{"formula": "tetragonal ordered MgS₀.₈Te₀.₂", "sg": "No. 119", "case": "+2% biaxial strain parallel to (001)", "xc": "r²SCAN", "a [Å]": 4.223, "c [Å]": 27.80, "density [g/cm³]": 2.527, "average nearest-neighbor distance [Å]": 2.506, "shortest S–neighbor distance in the first coordination shell [Å]": 2.474, "distance from S to its farthest first-shell neighbor [Å]": 2.491}
{"formula": "SrVAsO6", "sg": "P312", "xc": "r²SCAN", "remark": "without LO-TO splitting", "highest-frequency Γ mode without LO–TO splitting [cm-1]": 736}
{"formula": "monoclinic Au₄CsI₂Rb₅", "sg": "No. 5", "xc": "MACE-MPA-0 (machine-learned potential)", "S-wave velocity of the polycrystalline material [km s⁻¹]": 1.069, "Debye temperature from elastic wave velocities [K]": 98.41}
{"formula": "hexagonal Al₂Ni₄ScZr", "sg": "No. 187", "xc": "SG4", "average volume per atom [Å^3/atom]": 14.2}